At the r²SCAN+SOC level, Ta3Mo5 in Cmmm shows a formation energy of -0.2 eV per atom. At the r²SCAN level, Ga2SeTe2 in Imm2 (at 8 GPa) shows a cell volume per atom of 25 Å³/atom.